DFT results

| Compound | Space group | Method | Remark | Top optical phonon [cm⁻¹] |
|---|---|---|---|---|
| Sc$_{4}$AsSe$_{3}$ | No. 65 | SevenNet-l3i5 (machine-learned potential) | without LO-TO splitting | 228 |
| Hf$_{3}$Fe$_{4}$In | No. 166 | MACE-MPA-0 (machine-learned potential) | without LO-TO splitting | 218 |
| Al$_{2}$B$_{5}$N$_{4}$P$_{3}$ | No. 44 | PET-OMAD-S (machine-learned potential) | without LO-TO splitting | 917 |
| FeZn$_{6}$Ga$_{6}$ | No. 12 | MACE-MPA-0 (machine-learned potential) | doubtful: it relaxed to a cell whose proportions differ from the given one's by over 8%; without LO-TO splitting | 203 |